{"compound": "AgCuHgGeSe4", "space_group": "Ama2", "system": "ε_[100] = +1.2%, uniaxial", "method": "DFT-r2SCAN", "V/N [Å³/atom]": 25.2}
{"compound": "TiCo", "space_group": "Pm-3m", "method": "PBEsol+SOC", "DOS within ~0.2 eV of EF [states/eV per atom]": 1.171, "largest local magnetic moment (spin contribution) [μ_B]": 0.700, "maximum on-site orbital magnetic moment (absolute value) [μ_B]": 0.026}
{"compound": "C4H20B4Cl2N2O6", "space_group": "P-1", "system": "+0.8% uniaxial strain along [010]", "method": "PBEsol+D3(BJ)", "calculated Eg^dir [eV]": 3.802}
{"compound": "Pt4Cu2Se3S3", "space_group": "P3m1", "method": "DFT-r2SCAN", "crystal density [g/cm³]": 9.473, "mean nearest-neighbour distance [angstrom]": 2.423, "lattice parameter along the a axis [angstrom]": 7.250, "c-axis lattice parameter [angstrom]": 4.777, "average nearest-neighbor distance at the 6-coordinate Cu site [angstrom]": 2.704}
{"compound": "Zr3Hf2TiGe2P", "space_group": "Amm2", "system": "Amm2 configuration, 33% heteroatomic pairs", "method": "DFT-PBEsol", "formation energy per atom [eV per atom]": -0.95}
{"compound": "C7H7IN2S", "space_group": "P-1", "system": "at 2 GPa", "method": "PBEsol+D3(BJ)", "calculated Eg^dir [eV]": 2.898}
{"compound": "BiIn2SbTe6", "space_group": "Cm", "method": "r2SCAN+D3(BJ)", "DOS within ~0.2 eV of EF [states/eV per atom]": 0.098}
{"compound": "RuCu3Al3", "space_group": "R3m", "method": "DFT-PBEsol", "V/N [Å³/atom]": 13.3}